DFT results

Compound & Space group & Case & Theory & Remark & Result \\
\hline
Hf₂ZrVS₈ & P2/m & phosphorus on the sulfur site (next to 2 Hf and 1 V), substitution level 1/16 & HISS & - & M_tot per cell 1 Bohr magnetons; largest single-site spin moment (m_max) 1.122 Bohr magnetons \\
Ca5P3H & P63/mcm & neutral Ca vacancy (14-fold site), 36-atom cell, from the pure elements & PET-OMat-S (machine-learned potential) & - & E_form 2.84 eV \\
V₃S₂ & - & titanium on the vanadium site (13-fold site) in a sheet, 6.67% Ti doping & DFT-PBEsol & - & density of states within about 0.4 eV of the Fermi energy 0.706 states/eV per atom \\
TaCuGe2 & P4/nmm & neutral Ge-on-Cu antisite, 32-atom cell & rev-vdW-DF2 & - & density of states within about 0.4 eV of the Fermi energy 0.351 states/eV per atom \\
PdNi₅PtGe₄ & P3m1 & neutral platinum on the germanium site (7-fold site), 33-atom supercell, elemental reference states & hybrid DFT (HSE06) & doubtful: it includes the strain energy of another functional's geometry & E_form 1.73 eV \\
HfTiGaC & P-3m1 & boron on the carbon site (next to 6 Ti), substitution level 1/8 & hybrid DFT (HSE06) & doubtful: it includes the strain energy of another functional's geometry & energy of substitution 1.20 eV \\
ordered Cd₀.₁₂₅Hg₀.₅Zn₀.₃₇₅Te & Cmm2 & lithium on the zinc site (site 2 of 2), substitution level 1/6 & DFT (r2SCAN) & - & a 9.103 Å; length of lattice vector b 9.061 Å; cell length c 12.71 Å; mean distance between the dopant and its 4 nearest neighbours 2.725 Å; volume change per atom -0.019 % \\
ordered WGe₀.₅Si₁.₅ & P2₁/m & neutral vacancy on the germanium sublattice, 24-atom supercell, elemental reference states & hybrid DFT (HSE06) & doubtful: it includes the strain energy of another functional's geometry & E_form 2.50 eV \\
RuPt₁₄Pd & P4/mmm & neutral palladium on the platinum site (site 5 of 5), 32-atom supercell, elemental reference states & r2SCAN+SOC & doubtful: it includes the strain energy of another functional's geometry & E_form -0.06 eV \\
Y₄AlSe₂ & Cmcm & - & hybrid DFT (HSE06) & - & density of states within about 0.4 eV of the Fermi energy 0.547 states/eV per atom \\
Mn5Si3-type Nb₅Si₃ & - & bismuth on the silicon site, 8.33% Bi doping & r2SCAN-L & doubtful: the average over energy may be far from the value at the Fermi level itself, and can even change the other way & density of states within about 0.4 eV of the Fermi energy 0.602 states/eV per atom \\
CaY₂Au₃ (101) & P4/mmm & 10.1 Å slab & rVV10 & - & WF 3.68 eV \\
SrSiO₃ (010) & Pna2₁ & 5.6 Å slab & HLE17 & - & theoretical electronic band gap 4.84 eV \\
ordered Rb₀.₅K₂.₅P & P3m1 & - & DFT-PBEsol & - & V/N 35.0 Å^3/atom \\
SO3 & P21/c & - & DD-PBE0 & - & theoretical largest spacing between adjacent energy levels near the Fermi level 10.03 eV; theoretical energy gap between occupied and unoccupied states 10.03 eV \\
Li2TiTeO6 & R3 & Zr substituting for Ti, 1 in 4 & hybrid DFT (HSE06) & doubtful: it includes the strain energy of another functional's geometry & energy of substitution -0.93 eV \\